orthorhombic Ba4Ru3O10 (Cmce, No. 64), In-for-Ru substitution (site 1 of 2), on 1 of 6 sublattice sites; DFT-HSE06 (remark: doubtful: it includes the strain energy of another functional's geometry); energy of substitution -0.57 eV
Ti8N3O (C2/m), C substituting for N (site 1 of 2), 1 in 9; DFT-HSE06; energy of substitution 1.99 eV
hexagonal TiIrGe (P-6m2, No. 187), Ga-for-Ge substitution, on 1 of 12 sublattice sites; DFT-r2SCAN; energy of substitution -0.06 eV
clinopyroxene magnesium metagermanate (C2/c, No. 15), Pt-for-Mg substitution (site 1 of 2), on 1 of 8 sublattice sites; SG4; energy of substitution 7.57 eV
monoclinic CsAlTe2 (C2/c, No. 15), P-for-Te substitution, on 1 of 24 sublattice sites; DFT-PBEsol; energy of substitution 1.64 eV
orthorhombic cobalt arsenide sulfide (Pmn21, No. 31), Se-for-S substitution, on 1 of 8 sublattice sites; DFT-HSE06; energy of substitution 0.38 eV
In5Ga3P5Sb3 (P1), Ru substituting for Ga (site 2 of 3), 1 in 6; MACE-MPA-0+D3(BJ) (machine-learned potential); energy of substitution 1.16 eV
InSb-IV (Cmcm), Si substituting for In (site 1 of 2), 1 in 12; OFR2 (remark: doubtful: it includes the strain energy of another functional's geometry); energy of substitution 0.85 eV
monoclinic Ge5Si7 (P2, No. 3), Ga-for-Ge substitution (site 1 of 3), on 1 of 10 sublattice sites; AM05 (remark: doubtful: it includes the strain energy of another functional's geometry); energy of substitution 0.45 eV
hexagonal Hf6RhSn2 (P-62m, No. 189), Sc-for-Hf substitution (13-fold site), on 1 of 18 sublattice sites; DFT-PBEsol; energy of substitution -0.20 eV
MoSi2-type Ti2Pd (I4/mmm), Mn substituting for Pd, 1 in 9; MACE-MPA-0 (machine-learned potential); energy of substitution 1.34 eV
tetragonal Au4Cu5 (I4/mmm, No. 139), Pt-for-Cu substitution (next to 6 Au and 6 Cu), on 1 of 15 sublattice sites; MACE-MPA-0 (machine-learned potential); energy of substitution -0.12 eV
tetragonal CsRbNa2Se2 (P4mm, No. 99), Sr-for-Na substitution, on 1 of 8 sublattice sites; r2SCAN+rVV10 (remark: doubtful: it includes the strain energy of another functional's geometry); energy of substitution 0.50 eV
paramontroseite vanadium(IV) oxide, Ca-for-vanadium substitution, on 1 of 8 sublattice sites; DFT-r2SCAN; energy of substitution -0.33 eV
Mg2Zn3SSe4 (R3m), Ag substituting for Mg (site 2 of 2), 1 in 8; DFT-r2SCAN; energy of substitution 3.47 eV
trigonal Sc3AgIn2 (P-3m1, No. 164), Au-for-Ag substitution, on 1 of 6 sublattice sites; DFT-PBEsol; energy of substitution -0.89 eV